Simulation summary

AlN(0001) with 0.75 F per top-layer Al atom, surface N atom (bonded to Al, and to C of the adsorbate; 0.2 Å below the adsorbate-free surface's top heavy atom) beside reacted CF2 (split into C (on Al and N) and 2 × F (on Al)), adsorption density 1.00 nm⁻²; r2SCAN+rVV10 (remark: the slab has an unscreened polarization field; other products may be lower); N–Al bond length: 1.88 Å; length of the N-C bond to the adsorbed species: 1.16 Å
wurtzite gallium(III) nitride (P63mc), H(i)–Sc(Ga) pair, ground-state structure at each charge state q; r2SCAN (remark: not checked against measurements); relaxation volume in charge state -1 with the Fermi level at the valence band maximum: 8.9 Å^3; relaxation volume of the defect with charge -1, electron chemical potential at the CBM: 3.2 Å^3; linear strain dependence of the formation energy under in-plane biaxial tension on (001), defect charge -1, Fermi level pinned at the valence band edge: -130 meV/%; minimum ∂E_form/∂ε over orientations, uniaxial tension along [100] with lateral relaxation, charge state -1, Fermi level at Ev: -47 meV/%; upper limit over orientations of the formation energy vs. tensile strain slope, uniaxial stress along [100], charge -1, Fermi energy at the valence band edge: -38 meV/%
Langmuir–Hinshelwood step AlF(a) + H(a) → Al(a) + HF(a) on the Al-terminated (100) face of NiAl; RPBE//rev-vdW-DF2 (remark: freeing the products takes more than this barrier; a much lower path may exist; probably too high; only an estimate, as no saddle converged; a reactant or product has no intact minimum); energy barrier measured from the isolated adsorbed reactants: 2.37 eV
α-aluminium oxide, H(i)–Hf(Al) pair, spin state with total moment 0 μB for defect charge +2 and 1 μB for defect charge +1, metastable form of the defect at charge +1; r2SCAN (remark: one charge is never the lowest (negative U); the pair isn't bound at some charges; such energies were too low in their lab check); vertical photoionization energy for electron emission from charge state +1: 2.38 eV; classical (Franck-Condon) emission energy for radiative hole capture at charge +1: 4.77 eV
[Co(C2H4NO2)3]⁻ anion in water, octahedral, quartet, ligand bound by 3 amine N and 3 carboxyl O; ligand, in any protonation state: glycinate; B3LYP-D4/C-PCM with 12 explicit outer waters; average distance from cobalt to the coordinated carboxyl oxygen: 2.134 Å; avg. d(Co–N_amine): 2.157 Å; number of solute–H···OH₂ hydrogen bonds to the outer waters: 3; count of accepted hydrogen bonds from outer-sphere water: 9
hydroxylated monoclinic ZrO2(001), with 7.5 bridging OH per nm², C atom (in C6H16HfN2; bonded to 3 H and C; C-C 1.52 Å) of the adsorbed product of the step O-H* + O-Hf(NEtMe)3* → (O)2Hf(NEtMe)2* + HNEtMe (earlier: Hf(NEtMe)4 binds at O-H and loses NEtMe as HNEtMe), coverage 0.93 per nm²; r2SCAN ΔSCF on r2SCAN+rVV10 geometries (remark: not checked against measurements; the product may have lower forms); C 1s photoelectron peak shift on the binding-energy scale, taking C bonded to 3 H and one C in vapor-phase TEMAH as zero: 0.01 eV; initial-state C 1s CLS vs. C bonded to 3 H and C in gas-phase Hf(NEtMe)4: 0.86 eV; final-state (screening) contribution to the C 1s core-level shift relative to C bonded to 3 H and C in gaseous Hf(NEtMe)4: -0.85 eV
insertion channel of the gas-phase SiF2 + NiCl2 reaction leading to Ni(SiClF2)Cl; transition-state theory with Eckart tunneling on PW6B95-D3(BJ)//ωB97X-D3(BJ) (remark: the same calculation in ωB97M-V missed its lab check on rates; in ωB97M-V at 300 °C it's limited by collisions, so only an upper bound; needs a change of spin, so may be far slower; overstated, as the saddle lies below the reactants; may be far slower at low pressure); base-10 logarithm of the bimolecular rate constant in cm³ molecule⁻¹ s⁻¹ for the triplet path at 100 °C in the high-pressure limit: -9.5; base-10 logarithm of the bimolecular rate constant in cm³ molecule⁻¹ s⁻¹ for the triplet path at 200 °C in the high-pressure limit: -9.4; base-10 logarithm of the bimolecular rate constant in cm³ molecule⁻¹ s⁻¹ for the triplet path at 300 °C in the high-pressure limit: -9.4; base-10 logarithm of the bimolecular rate constant in cm³ molecule⁻¹ s⁻¹ for the triplet path at 400 °C in the high-pressure limit: -9.3
a-GaZnO (Ga:Zn = 1:2), O atom (bonded to 1 Ga and 2 Zn; 3.41 Å from the defect) at an O vacancy holding one H (charge +1; as H on metal; the missing O was bonded to 1 Ga and 3 Zn; nearest metals Ga at 1.7 Å, Zn at 2.2 Å, Zn at 2.3 Å, Zn at 2.6 Å and Zn at 3.4 Å); r2SCAN (remark: such values missed their lab check; a learned potential made the glass); ¹⁷O quadrupolar coupling constant C_Q: 4.74 MHz; η (EFG): 0.30
the aqueous cleavage of the Si-Si bond of Si(OH)3-SiH2CH3 (a cluster model of carbon-doped silicon) by HF2⁻, 3 further explicit waters, etchant at 1 mol/L, associative path; B3LYP-D4/C-PCM (remark: this method missed its lab check); ΔG at 25 °C from the lower to the upper of the two points defining the ωB97M-V barrier: 113.6 kJ mol⁻¹
a-GaZnO (Ga:Zn = 1:5), Ga atom (bonded to 4 O at 1.84 to 1.88 Å), defect-free quenched configuration #4; r2SCAN with semicore states (remark: such values missed their lab check; a learned potential made the glass); nuclear quadrupole coupling constant C_Q of ⁷¹Ga: 8.8 MHz
LuAlSi (Cmcm), (011) top surface, current in that plane and perpendicular to [100], single crystal with fully diffuse surfaces; r2SCAN + a Boltzmann size-effect model (remark: not checked against measurements; its bulk resistivity comes from a calculation that missed its lab check); resistivity of a 5 nm wide square wire at 295 K: 93.1 μΩ-cm; resistivity of a 10 nm wide square wire at 295 K: 57.7 μΩ-cm; resistivity of a 20 nm wide square wire at 295 K: 39.8 μΩ-cm
the gas-phase protolysis Mo(NH2)Cl4 + NH3 → Mo(NH2)2Cl3 + HCl; CCSD(T)//ωB97X-D3(BJ) (remark: the same calculation in ωB97M-V missed its lab check on transition metals' reaction enthalpies); ΔH of reaction at 298 K: 9.9 kJ mol⁻¹
a-InZnO (In:Zn = 1:3), Zn atom (bonded to 5 O; to 4 O without the defect; 2.19 Å from the defect) at an O vacancy (charge +2; the missing O was bonded to 1 In and 2 Zn; nearest metals Zn at 2.2 Å, In at 2.2 Å, Zn at 2.2 Å, Zn at 2.5 Å and Zn at 2.8 Å); LAK on r2SCAN geometries (remark: such values missed their lab check; a learned potential made the glass); ⁶⁷Zn quadrupole coupling C_Q (eQV_zz/h): 28.5 MHz
a shorted capacitor of wurtzite Al0.67Sc0.33N (0001) between Mo(110) electrodes, 8 cation planes thick, ordered alloy with zigzag chains of the rarer cation, bcc Mo strained to fit the film, single domain, with In in place of all the outermost cations at its top interface; RPBE on r2SCAN+rVV10 geometries (remark: not checked against measurements; an interface reacted; such voltages were far off in lab checks, mostly with the wrong sign); Vbi at D = 0 (top electron barrier minus bottom): 0.14 V
amorphous-phase In2O3, O atom (bonded to 4 In; 2.62 Å from the defect) at an O vacancy holding one H (charge +1; as H on metal; the missing O was bonded to 4 In; nearest metals In at 2.1 Å, In at 2.1 Å, In at 2.4 Å, In at 2.5 Å and In at 3.5 Å); LAK on r2SCAN geometries (remark: such values missed their lab check; a learned potential made the glass; the sign means little, as η is near 1); ¹⁷O quadrupolar coupling constant C_Q: -1.67 MHz
initially bare rutile TiO2(110), after replacing 5.2 O per nm² by 2 Br each, removal of one surface atom as TiBr4(g), 1.15 nm² cell; rev-vdW-DF2//r2SCAN+rVV10 (remark: not checked against measurements; a rebuilt layer, which a real surface needn't reach; an upper bound; sensitive to the slab's thickness); removal energy at the easiest site found, with any ligands taken from the surface: 1.85 eV
supported Nb_6 cluster on θ-TaN(0001) terminated by a complete NH layer at the next N positions, minimum-energy configuration found, non-reacted with the surface; PBEsol (remark: the same calculation in r2SCAN+rVV10 missed its lab check; a larger cell may hold a lower, longer shape; rests on an intact structure that is metastable against reacting with the surface; an idealized termination); average adatom–adatom binding energy per atom of the cluster, isolated-adatom reference (positive = attractive): -0.11 eV; formation energy per metal atom (reference: bulk metal): 1.91 eV; fragmentation energy, N → 4 + 2 atoms, both fragments adsorbed: 0.20 eV; fragmentation energy, N → 3 + 3 atoms, both fragments adsorbed: 1.85 eV
single Al adatom on α-cristobalite SiO2(101) with 2.4 OSiMe3 and 2.4 OH per nm², before reaction with the surface; r2SCAN+rVV10 (remark: this method missed its lab check; may include a change of the surface itself; an atom lies within the surface); adatom binding energy Eb, free-atom reference (positive = bound): 0.81 eV
third transition state for cleavage of the Si–Ge bond in the SiGe cluster model Si(GeH3)(OH)2-GeH3 by HF2⁻ in aqueous solution, 6 further explicit waters, etchant at 1 mol/L, associative path; at this point: H transfer; B3LYP-D4/C-PCM; internuclear distance of the scissile Si–Ge bond to the leaving group: 4.153 Å; imaginary frequency (absolute value): 1168 1/cm
Ga monomer on Ir(100); PBEsol (remark: the same calculation in r2SCAN+rVV10 missed its lab check on metal adatoms); adatom adsorption energy E_ads (gas-phase atom as zero, negative if bound): -5.069 eV
beta-Si3N4 (0001) surface bearing 6.0 NH2 and 6.0 NH per nm², etch step (*N)2(*NH)SiF + HF(g) + iPrOH(g) → (*N)2SiF2···*NH2 + CH3(CH(CH3)(OH))(g) (HF adding across the Si-N back bond (to *NH), with iPrOH as the proton's relay), 1.50 nm² surface cell; r2SCAN+rVV10 (remark: not checked against measurements); co-adsorption energy of both molecules before reaction (negative if bound): -1.44 eV; reaction energy ΔE = E(separated products) − E(separated reactants): 0.07 eV; energy of reaction from the isolated reactants to the adsorbed products, without desorption: -0.66 eV; E_des of the gaseous product: 0.73 eV
gas-phase reaction H2O + SiCl(OSiH3)3 → HCl + Si(OH)(OSiH3)3, second reactant: a molecular model of a chloride; surface modeled: silica; transition-state theory with Eckart tunneling on PW6B95-D3(BJ)//ωB97X-D3(BJ) (remark: not checked against measurements); log10 rate constant (cm3 molecule-1 s-1, 100 °C, high-P limit): -24.6; log10 rate constant (cm3 molecule-1 s-1, 200 °C, high-P limit): -22.4; log10 rate constant (cm3 molecule-1 s-1, 300 °C, high-P limit): -20.9; log10 rate constant (cm3 molecule-1 s-1, 400 °C, high-P limit): -19.9
clean In0.5Ga0.5As(110) surface, reaction AsH3(g) → AsH2* + H* (dissociative adsorption; AsH2 goes to the Ga atom and H to the As atom) at two bonded surface atoms (bare Ga and bare As), 1.46 nm² surface cell; transition-state theory on rev-vdW-DF2//r2SCAN+rVV10 (remark: r2SCAN+rVV10 missed its lab check on barriers; one random arrangement of the alloy); log10 of the reaction rate per free site in s⁻¹ from the gas at 1 Torr and 400 °C: -1.4; log10 of the reaction rate per free site in s⁻¹ from the gas at 1 Torr and 550 °C: -0.6; log10 of the reaction rate per free site in s⁻¹ from the gas at 1 Torr and 700 °C: 0.0; log10 k (s⁻¹) for barrier crossing from the adsorbed state, 400 °C: 5.5; log10 k (s⁻¹) for barrier crossing from the adsorbed state, 550 °C: 6.8; log10 k (s⁻¹) for barrier crossing from the adsorbed state, 700 °C: 7.7
chlorinated m-HfO2(-111) with 9.2 Cl/nm², ligand transfer Cl* + Ga(CH3)3 → CH3* + GaCl(CH3)2, which hands CH3 to a top Hf atom (originally bonded to 4 O and 3 Cl), 1.31 nm² surface cell; HSE06-D3(BJ)//r2SCAN+rVV10 (remark: r2SCAN+rVV10 missed its lab check on barriers; a lower path may exist; includes the strain of a crowded layer; the saddle may be that of another motion); reaction barrier with respect to the adsorbed reactant: 1.48 eV; transition-state energy vs. reactants at infinite separation: 0.87 eV; highest overall barrier between any state and a later state, with the desorption step counted: 1.48 eV
isolated Au adatom on Cu(110) under 1.5% biaxial compressive strain; transition-state theory on PBEsol with r2SCAN+rVV10's prefactor (remark: not checked against measurements; the prefactor is assumed, and may be tenfold off); single-path rate of place exchange between adatom and surface atom at 25 °C: 5.8e+06 s⁻¹; single-path rate of place exchange between adatom and surface atom at 100 °C: 7.1e+07 s⁻¹; single-path rate of place exchange between adatom and surface atom at 250 °C: 1.2e+09 s⁻¹; single-path rate of place exchange between adatom and surface atom at 400 °C: 6.1e+09 s⁻¹
Al3Zr (I4/mmm), free-standing 1.22 nm thick (101) film, D023 structure, 25 atomic layers, both faces Al-terminated and cut 0.49 Å above the next Al layer, 300 K, current along [1-1-1]; RPBE on rescaled r2SCAN geometries (remark: not checked against measurements); Sharvin conductance per unit width: 4.44 G₀/nm; G_ballistic/A: 0.280 ×10¹⁵ S/m²; ratio of ballistic conductance per cross-sectional area to that of the bulk: 0.917; σ/σ_bulk (same constant τ): 0.360
oxygen atom transfer between IrCl(CO)2 and N2O to give IrOCl(CO)2 and N2 in the gas phase; ωB97X-D3(BJ); Ir partial charge in the first reactant (Hirshfeld scheme): 0.11 e; N–O interatomic distance for the bond undergoing reaction in the second reactant: 1.18 Å; Mayer bond order of the second reactant's reacting nitrogen–oxygen bond: 1.74; q(N) (Hirshfeld, reacting atom of reactant 2): 0.22 e
amorphous oxide with a metal composition of In:Ga:Zn = 3:1:2, O atom (bonded to 2 In and 2 Zn; 2.48 Å from the defect) at interstitial H (charge +1; as a hydroxyl; nearest metals In at 2.5 Å, Ga at 2.5 Å, In at 2.6 Å, In at 2.7 Å and Zn at 2.8 Å); LAK on r2SCAN geometries (remark: such values missed their lab check; a learned potential made the glass); ¹⁷O quadrupolar coupling constant C_Q: 1.47 MHz
In at the (11-24)[1-100] symmetric tilt grain boundary in hcp Ru, one solute atom per 0.65 nm²; r2SCAN (remark: not checked against measurements; the host has moments that may be an artifact); solute segregation energy at the fracture surface, lowest-energy site of both surfaces, relative to a substitutional site in bulk Ru (negative means attraction to the surface): -3.00 eV
a free-standing (001) film of 6 cation layers cut from monoclinic (P21/c) Hf0.5Zr0.5O2, Hf and Zr in alternate planes, 2×1 cell, bare, doped with 1 Ce for Hf per 53 Å² cell, dopants in the second cation layer at the face with the lower vacuum level before doping; r2SCAN+rVV10 (remark: not checked against measurements); mean bond-vector displacement upon doping in cation plane 1, counted from the undoped film's higher-vacuum-level face: 0.01 Å; mean bond-vector displacement upon doping in cation plane 2, counted from the undoped film's higher-vacuum-level face: 0.01 Å; mean bond-vector displacement upon doping in cation plane 3, counted from the undoped film's higher-vacuum-level face: 0.02 Å; mean bond-vector displacement upon doping in cation plane 4, counted from the undoped film's higher-vacuum-level face: 0.05 Å; mean bond-vector displacement upon doping in cation plane 5, counted from the undoped film's higher-vacuum-level face: 0.12 Å; mean bond-vector displacement upon doping in cation plane 6, counted from the undoped film's higher-vacuum-level face: 0.10 Å
F transfer to the surface (WOF4* → WOF3* + F*) on the Si-terminated (112) slab of tetragonal WSi2 with a preadsorbed Cl layer of 6.4 atoms nm⁻², surface cell area 1.24 nm²; rev-vdW-DF2 (remark: this method missed its lab check on clean surfaces' barriers; the layer has a lower arrangement that the search missed; the surface itself rearranges; may include a further rebuilding of the surface); transition-state energy relative to the gas-phase reactant: 0.25 eV
CsCl-type IrAl(110) / 4 atomic planes of bcc Ta(110) / CsCl-type IrAl(110) junction, layers named in order from the bottom, domain matching 4:6:4 in surface cells, strain within 3.1%, close-packed rows offset in azimuth by 16° then 16° relative to the preceding layer; r2SCAN (remark: this method missed its lab check; an idealized interface); work of adhesion (between the lower IrAl and the Ta): 4.36 J/m²